{"compound": "p(2×2)-reconstructed Ge(100) slab (initially adsorbate-free, tilted dimers) with HBr added at an areal density of 0.8 nm⁻²", "system": "recoil ejection of GeBr from the surface, kick along the outward normal to the group GeBr as a whole, which has 3 Ge-Ge bonds to the surface and whose Ge lies 2.23 Å below the highest atom, 1.28 nm² cell at 0 K, one trajectory after a recoil of 7.327 eV", "method": "r2SCAN molecular dynamics", "restoring force on the GeBr group at t = 18.39 fs [eV/Å]": 2.64, "restoring force on the GeBr group at t = 35.99 fs [eV/Å]": 3.19, "restoring force on the GeBr group at t = 57.99 fs [eV/Å]": 1.86, "restoring force on the GeBr group at t = 82.19 fs [eV/Å]": 1.73, "restoring force on the GeBr group at t = 108.59 fs [eV/Å]": 1.40, "restoring force on the GeBr group at t = 141.59 fs [eV/Å]": 1.23}